Simulation summary

Compound  Symmetry  Case  experiment  Functional  Result
Ag-Sn compound Ag3Sn  Pm-3m, No. 221  in the Pt3Sn lattice  unstrained Ag3Sn (Pmmn): Young's modulus 99 GPa (296 K)  PET-OMAD-S (machine-learned potential)  modulus of rigidity (Hill average) 36.93 GPa; polycrystalline Young's modulus (Hill) 103.8 GPa; stiffness matrix element C11 221.9 GPa; stiffness matrix element C12 165.3 GPa; stiffness matrix element C44 44.12 GPa; VRH Poisson's ratio 0.406
ordered Hf0.25Zr0.75S2  P-4m2, No. 115  -  -  r2SCAN meta-GGA  reciprocal of the direction-averaged inverse hole effective mass 0.426 m0
ScAl3O6 (scandium aluminum oxide)  R3, No. 146  -  -  DFT (PBEsol)  atomic volume 9 Å3/atom
Ca4PSbO  Amm2, No. 38  Amm2 ordering, 67% unlike pairs  -  DFT (PBEsol)  heat of formation -1.7 eV atom⁻¹